Relaxed structures from a DFT study of a Ga vacancy near the interface of Al2SiO5 on GaN(0001)

They can include metastable forms and reference structures, such as a clean host or a free molecule. Learned potentials proposed many of the starting structures, and made any amorphous part.

A periodic cell (Al60Ga149H8N150O152Si30, charge +3), relaxed in HSE06:
549
Lattice="11.037 11.47 0 -11.92 11.47 0 0.5053 -0.5656 23.5528" pbc="T T T"
Ga 3.56 7.545 0.001
N -4.264 8.612 0.047
N 0.97 10.153 0.035
N -8.352 12.416 0.044
N 3.121 12.416 0.043
N 0.452 1.67 0.079
N 2.695 3.999 0.134
N -3.439 5.56 0.098
N -1.219 7.851 0.059
N 7.169 8.558 0.13
N -10.504 10.145 0.055
N -2.117 10.882 0.078
N 9.348 10.853 0.104
N 0.003 13.15 0.066
N 2.224 15.458 0.098
N -1.67 19.319 0.092
N -3.925 17.05 0.168
Ga 5.809 9.841 0.545
Ga -3.481 12.207 0.497
Ga 7.999 12.193 0.5
Ga -6.554 12.987 0.505
Ga 4.919 12.979 0.509
Ga 3.173 19.021 0.529
Ga -0.821 3.01 0.624
Ga 1.373 5.306 0.588
Ga -1.637 6.005 0.597
Ga -4.815 6.838 0.63
Ga 0.547 8.361 0.628
Ga -5.652 9.847 0.556
Ga -8.679 10.566 0.591
Ga 2.781 10.584 0.564
Ga -1.26 14.491 0.643
Ga -4.363 15.197 0.564
Ga 7.1 15.209 0.556
Ga -7.422 16.045 0.636
Ga 4.037 16.003 0.589
Ga 0.945 16.791 0.632
Ga -2.089 17.482 0.629
Ga 6.568 6.801 0.717
Ga -2.574 9.096 0.711
Ga -0.36 11.403 0.713
Ga -9.691 13.676 0.704
Ga 1.772 13.691 0.686
Ga 0.12 19.81 0.665
Ga -3.024 20.531 0.749
Ga -0.795 22.847 0.726
N -3.89 3.74 2.522
N -7.883 7.576 2.531
N -5.651 9.903 2.525
N 5.836 9.88 2.527
N 2.723 10.636 2.543
N -3.459 12.155 2.481
N 8.03 12.155 2.482
N 4.944 12.914 2.493
N -6.538 12.973 2.492
N -4.299 15.176 2.528
N -0.794 2.978 2.576
N 1.435 5.31 2.553
N -1.655 6.043 2.562
N -4.772 6.821 2.586
N 0.559 8.36 2.569
N -2.551 9.111 2.627
N -8.736 10.643 2.557
N -11.842 11.384 2.644
N -0.358 11.385 2.632
N -9.592 13.742 2.629
N 1.829 13.683 2.612
N -1.238 14.454 2.592
N 4.05 15.978 2.559
N 0.954 16.783 2.586
N -2.163 17.512 2.589
N 0.086 19.811 2.598
N 4.675 4.786 2.744
N -3.062 20.519 2.666
N 6.418 6.615 2.766
Ga 0.537 1.714 3.247
Ga -2.575 2.471 3.175
Ga 2.793 4.081 3.23
Ga -0.383 4.737 3.211
Ga -3.457 5.531 3.18
Ga -6.554 6.303 3.175
Ga -1.276 7.826 3.23
Ga 7.064 8.542 3.248
Ga -4.352 8.607 3.205
Ga -7.416 9.353 3.176
Ga -10.485 10.12 3.241
Ga -2.145 10.903 3.228
Ga 9.331 10.875 3.233
Ga -5.218 11.673 3.173
Ga 6.3 11.704 3.181
Ga -8.277 12.413 3.206
Ga 3.179 12.468 3.205
Ga -2.993 13.913 3.187
Ga -6.033 14.721 3.207
Ga 5.377 14.718 3.17
Ga 2.286 15.496 3.199
Ga -0.802 16.243 3.219
Ga -3.904 16.925 3.227
Ga 1.425 18.546 3.238
Ga -1.672 19.277 3.247
N 5.052 6.175 3.278
Ga 1.538 6.979 3.342
Ga 4.148 9.704 3.291
Ga 0.973 10.146 3.255
Ga 0.072 13.184 3.254
N 5.023 6.207 4.82
N -2.555 2.461 5.124
N -0.326 4.759 5.145
N -3.429 5.523 5.133
N -6.536 6.292 5.131
N 4.075 9.344 5.127
N -7.409 9.352 5.138
N -5.195 11.642 5.131
N 6.275 11.643 5.129
N -2.98 13.913 5.138
N -6.054 14.667 5.141
N 5.389 14.697 5.122
N 0.541 1.698 5.185
N 2.755 3.995 5.155
N 1.875 7.054 5.166
N -1.199 7.825 5.165
N -4.32 8.591 5.153
N 7.144 8.573 5.167
N -10.493 10.122 5.184
N 0.988 10.119 5.185
N -2.11 10.881 5.168
N 9.358 10.881 5.169
N -8.286 12.401 5.157
N 3.189 12.39 5.152
N 0.101 13.159 5.195
N 2.301 15.456 5.153
N -0.771 16.222 5.161
N -3.844 16.958 5.159
N 1.425 18.534 5.18
N -1.655 19.292 5.184
Ga 4.542 4.46 5.724
Ga 6.751 6.761 5.721
Ga 3.688 7.522 5.678
Ga 0.095 -0.093 5.829
Ga 2.313 2.194 5.81
Ga -0.794 2.968 5.789
Ga -3.884 3.736 5.767
Ga 1.429 5.234 5.822
Ga -1.667 6.031 5.777
Ga -4.776 6.798 5.767
Ga -7.838 7.571 5.8
Ga -2.561 9.098 5.801
Ga 8.934 9.091 5.801
Ga -5.653 9.859 5.793
Ga 5.859 9.868 5.818
Ga -8.724 10.613 5.822
Ga -0.358 11.388 5.841
Ga -3.436 12.146 5.804
Ga 8.047 12.16 5.799
Ga -6.521 12.896 5.791
Ga 4.95 12.93 5.786
Ga 1.866 13.686 5.821
Ga -1.224 14.444 5.798
Ga -4.293 15.173 5.796
Ga 4.066 15.984 5.775
Ga 0.994 16.743 5.799
Ga -2.079 17.498 5.792
Ga 0.116 19.812 5.832
Ga 0.54 8.365 5.855
Ga 2.729 10.633 5.851
N 3.67 7.534 7.631
N -0.782 2.974 7.727
N -3.878 3.728 7.713
N 4.516 4.516 7.668
N 1.436 5.268 7.736
N -1.646 6.032 7.708
N -4.773 6.793 7.712
N 6.694 6.777 7.66
N -7.832 7.566 7.743
N -2.542 9.086 7.745
N 8.927 9.086 7.742
N -5.653 9.864 7.744
N 5.825 9.863 7.738
N -3.418 12.148 7.747
N 8.053 12.154 7.737
N -6.532 12.926 7.728
N 4.939 12.927 7.722
N -1.218 14.442 7.741
N -4.307 15.19 7.729
N 4.062 15.979 7.721
N 0.996 16.742 7.741
N -2.084 17.505 7.724
N 0.085 -0.096 7.787
N 2.309 2.203 7.767
N 0.576 8.35 7.777
N -8.729 10.615 7.781
N 2.751 10.603 7.784
N -0.348 11.368 7.794
N 1.868 13.666 7.78
N 0.127 19.829 7.779
Ga -3.431 5.529 8.306
Ga 7.155 8.562 8.343
Ga 6.275 11.67 8.347
Ga -3.862 16.994 8.3
Ga 0.525 1.694 8.391
Ga -2.544 2.472 8.374
Ga 2.763 3.997 8.376
Ga -0.334 4.752 8.359
Ga -6.535 6.279 8.401
Ga 4.953 6.269 8.379
Ga 1.907 7.05 8.362
Ga -1.206 7.813 8.366
Ga -4.325 8.573 8.361
Ga -7.412 9.328 8.438
Ga 4.073 9.303 8.401
Ga -2.126 10.859 8.432
Ga 9.348 10.863 8.423
Ga -5.198 11.657 8.352
Ga -8.275 12.388 8.408
Ga 3.204 12.391 8.419
Ga 0.086 13.164 8.402
Ga -2.972 13.931 8.389
Ga -6.089 14.711 8.352
Ga 5.379 14.718 8.364
Ga 2.314 15.474 8.396
Ga -0.761 16.225 8.365
Ga 1.45 18.527 8.39
Ga -1.64 19.292 8.368
Ga -10.486 10.139 8.471
Ga 0.988 10.136 8.485
N -3.405 5.54 10.226
N -3.843 17.016 10.22
N 0.51 1.692 10.348
N -2.528 2.485 10.327
N 2.744 4.002 10.337
N -0.314 4.746 10.294
N 4.943 6.254 10.325
N 1.905 7.046 10.289
N -1.165 7.8 10.292
N -4.332 8.562 10.296
N 7.137 8.554 10.272
N 4.069 9.275 10.349
N -5.199 11.69 10.271
N 6.267 11.691 10.258
N -2.964 13.956 10.341
N -6.099 14.738 10.293
N 5.373 14.73 10.306
N -0.749 16.222 10.308
N 1.456 18.524 10.318
N -1.607 19.284 10.301
N -7.413 9.306 10.396
N -2.16 10.85 10.403
N 9.306 10.851 10.395
N -8.269 12.393 10.366
N 3.2 12.375 10.379
N 0.066 13.158 10.357
N 2.301 15.471 10.359
N 4.498 17.725 10.355
N -10.494 10.178 10.476
N 0.981 10.161 10.481
Ga -1.65 6.029 10.849
Ga -2.084 17.509 10.849
Ga 2.295 2.199 10.878
Ga -3.88 3.787 10.853
Ga 1.426 5.292 10.941
Ga -4.76 6.771 10.887
Ga 6.723 6.769 10.879
Ga 0.586 8.31 10.932
Ga -5.629 9.876 10.898
Ga 5.844 9.874 10.876
Ga -6.503 12.936 10.928
Ga 4.965 12.933 10.942
Ga 1.849 13.672 10.887
Ga -4.315 15.263 10.854
Ga 0.149 19.8 10.942
Ga -0.777 2.998 10.976
Ga 4.502 4.504 11.019
Ga -2.565 9.009 10.998
Ga 8.904 9.011 10.989
Ga 11.044 11.403 11.034
Ga -3.47 12.177 10.963
Ga 7.994 12.18 10.957
Ga -1.213 14.476 10.986
Ga 4.059 15.974 11.048
Ga 0.995 16.772 10.958
Ga -7.839 7.518 11.11
Ga 3.638 7.504 11.097
Ga -8.663 10.611 11.123
Ga 2.82 10.578 11.102
Ga -0.428 11.405 11.053
H -2.437 8.64 12.479
H -2.953 20.088 12.469
O -5.468 10.31 12.613
O 6.018 10.345 12.581
O 2.264 2.057 12.743
O -3.91 3.822 12.698
O -1.696 5.656 12.683
O -4.638 6.396 12.669
O 0.961 8.162 12.739
O 1.793 13.565 12.742
O -4.327 15.298 12.703
O -2.121 17.141 12.69
O -5.075 17.865 12.661
O 0.566 19.716 12.741
O 1.147 5.439 12.832
O -3.556 12.539 12.829
O 7.901 12.56 12.818
O -6.431 13.29 12.789
O 5.016 13.291 12.796
O -0.392 0.373 12.876
O -0.363 3.142 12.874
O 4.168 4.16 12.876
O 3.549 7.016 12.863
O 3.297 10.398 12.864
O -8.192 10.646 12.903
O -0.819 11.847 12.902
O -0.803 14.639 12.883
O 3.713 15.629 12.917
O 0.746 16.95 12.852
O 3.137 18.553 12.889
Al -4.773 13.728 13.413
Al 6.671 13.73 13.421
Al 0.627 1.758 13.502
Al -0.369 4.813 13.493
Al -3.29 5.418 13.498
Al 0.182 13.257 13.52
Al -0.77 16.317 13.485
Al -3.713 16.907 13.505
Al -8.021 13.716 13.562
Al 3.422 13.707 13.598
Al 2.127 6.62 13.756
Al 1.729 18.131 13.791
Al -2.399 11.64 13.883
Al 9.07 11.665 13.86
O -3.312 10.071 14.002
O 8.153 10.105 13.982
Si -4.999 10.053 14.091
Si 6.469 10.089 14.068
Si 0.563 8.795 14.173
Si 0.143 20.322 14.177
Al -5.126 7.027 14.274
Al 6.366 7.064 14.254
Si 4.287 4.78 14.403
O 1.341 10.176 14.441
Si 2.872 10.778 14.356
Si -8.599 10.875 14.428
O -1.403 20.382 14.429
O -0.969 8.829 14.487
O -10.102 10.218 14.497
Si 3.833 16.226 14.45
O -3.351 7.014 14.606
O -5.513 8.634 14.633
O 5.951 8.665 14.591
O 3.015 12.344 14.609
O -3.782 18.522 14.584
O 5.525 5.656 14.821
Al -2.635 8.605 14.845
Al 8.861 8.645 14.806
O -8.398 12.456 14.764
O 5.121 17.054 14.839
O -2.69 4.471 14.859
O -3.151 15.988 14.901
O 2.888 5.4 15.049
O 1.181 7.517 15.059
O 6.056 11.198 15.135
O -4.703 13.858 15.087
O 6.678 13.888 15.093
O -7.718 14.727 15.075
O 3.638 14.712 15.133
O 2.514 16.984 15.106
O 0.732 19.024 15.054
O 0.819 1.654 15.156
O -5.396 11.162 15.159
O 0.357 13.217 15.192
O -0.3 5.257 15.269
O -0.713 16.755 15.253
O 9.254 12.262 15.431
O -2.163 12.202 15.463
O 3.57 10.285 15.82
O -7.892 10.324 15.855
Si -1.735 4.786 16.047
Si -2.123 16.264 16.038
Al 0.107 6.757 16.4
O -2.853 9.195 16.422
O 8.615 9.219 16.383
Al -0.328 18.278 16.412
Al 5.17 11.1 16.604
Al 0.652 12.336 16.581
Al -8.051 13.701 16.557
Si -5.141 13.913 16.576
Si 6.255 13.915 16.589
Al 1.16 1.065 16.682
Al -6.242 11.031 16.651
Al 2.571 4.801 16.83
O -6.458 12.927 16.832
O 4.886 12.998 16.835
Al 3.22 13.89 16.754
O 0.786 10.615 16.884
O -1.786 14.894 16.886
O 1.485 3.417 17.018
O -1.471 3.463 16.973
O -1.803 6.157 16.952
O -10.664 10.761 16.964
Al 9.019 12.698 17.018
Al -2.378 12.789 17.014
O 1.32 15.011 17.014
Al 2.326 16.538 16.977
O -2.185 17.624 16.966
O -5.368 15.352 17.207
O -9.109 12.53 17.346
O 2.28 12.473 17.294
O 6.19 15.353 17.262
O -0.726 19.733 17.293
O 1.491 6.124 17.352
O -0.255 8.145 17.394
Al -8.796 10.699 17.409
Al 2.677 10.654 17.366
O 1.011 17.691 17.42
O 3.914 3.81 17.602
O 3.977 6.779 17.636
O -4.052 13.14 17.569
O 7.341 13.069 17.559
O 6.55 10.112 17.741
Al -0.21 14.746 17.747
O 3.578 15.38 17.735
O 3.433 18.101 17.722
O -4.792 6.806 17.75
O 6.747 6.809 17.807
Si -3.307 9.693 17.831
Si 8.157 9.673 17.801
O -4.917 10.13 17.777
O -0.244 1.422 17.948
Al 0.038 3.268 17.876
O -0.611 12.876 17.895
Si -0.026 20.979 17.937
Si 0.432 9.435 17.957
Al -3.068 6.766 18.211
O -9.444 9.099 18.171
O 2.061 9.062 18.153
O -7.228 10.805 18.213
O 4.238 10.814 18.186
O -2.517 11.174 18.215
O 8.938 11.165 18.2
Al -3.444 18.225 18.238
Al 2.441 7.308 18.32
Si -6.177 6.908 18.545
Si 5.329 6.952 18.517
Al -6.478 15.536 18.529
Al 1.951 18.834 18.453
Al 5.115 15.559 18.606
O -3.023 8.454 18.839
O 8.498 8.46 18.816
Al -6.021 10.061 19.226
Al 5.487 10.13 19.199
O -0.2 10.192 19.204
O -0.601 15.559 19.239
O -0.685 21.655 19.217
O -2.697 5.368 19.298
O -6.518 8.312 19.31
Al -1.15 11.608 19.258
Al 10.297 11.599 19.268
O -3.069 16.811 19.288
O -0.219 4.122 19.379
O 5.015 8.343 19.38
Al -4.411 13.242 19.41
Al 7.058 13.2 19.399
O 5.291 5.587 19.52
O -2.789 14.048 19.55
O -2.391 2.595 19.56
O -5.777 14.322 19.633
O 4.93 17.058 19.565
O 5.713 14.274 19.664
Si -2.165 15.587 19.71
Si -1.829 4.145 19.771
O 2.1 6.95 19.939
O 6.7 11.517 19.95
O -4.8 11.573 19.986
O 1.601 18.463 20.059
O -0.833 0.911 20.913
O -1.253 12.377 20.903
O -6.129 10.038 21.082
O 5.301 10.104 21.087
O 1.39 2.563 21.338
O 2.291 4.714 21.281
O -2.097 7.289 21.313
Al 4.587 8.471 21.304
O 2.89 9.037 21.346
O -10.212 11.1 21.322
O 1.289 11.125 21.315
O 0.95 14.06 21.332
O -1.831 15.326 21.343
O 1.856 16.218 21.317
O -1.475 3.87 21.394
Al 5.624 5.861 21.392
Si 2.251 6.346 21.403
O -5.138 7.488 21.358
O 6.3 7.482 21.377
O -8.573 9.057 21.382
O 7.974 9.811 21.412
O -3.452 9.85 21.37
O 7.145 13.379 21.384
O -4.322 13.48 21.381
O -7.342 14.11 21.446
O 4.127 14.074 21.445
O -2.574 18.77 21.362
Al -2.108 2.147 21.54
Al 0.403 4.211 21.486
Al -5.832 5.872 21.51
O 0.348 6.079 21.45
O 3.971 6.695 21.54
Al -6.887 8.445 21.515
O 0.218 8.664 21.456
Si -4.728 10.81 21.486
Si 6.732 10.817 21.498
Al -2.521 13.64 21.518
Si -5.722 14.431 21.518
Si 5.752 14.391 21.532
O 6.224 15.93 21.516
O -5.259 15.971 21.514
O -0.178 17.519 21.488
Si 1.952 17.847 21.497
O 3.588 18.158 21.51
O -0.248 20.131 21.49
Al -0.006 15.724 21.573
Al -3.567 8.131 21.696
Al 0.795 0.986 21.773
Al 3.017 3.215 21.822
Al 7.879 8.101 21.763
Si -9.985 9.594 21.83
Si 1.499 9.618 21.805
Al 0.362 12.485 21.762
Al 2.577 14.7 21.804
Si -0.618 7.341 21.86
Si -1.076 18.794 21.887
H -2.977 4.996 22.633
H -1.616 10.247 22.613
H 9.868 10.194 22.642
H -7.898 11.85 22.578
H 3.586 11.871 22.577
H -3.493 16.53 22.703
N 2.218 6.526 23.328
N -4.76 11.149 23.261
N 6.706 11.123 23.283
N -2.046 1.929 23.438
N -2.479 13.414 23.426
N 5.841 14.169 23.442
N 1.849 18.011 23.375
N 0.184 4.181 23.483
N -6.029 5.726 23.537
N 5.415 5.721 23.536
N -6.866 8.755 23.494
N 4.585 8.77 23.505
N -5.644 14.205 23.478
N -0.264 15.663 23.532
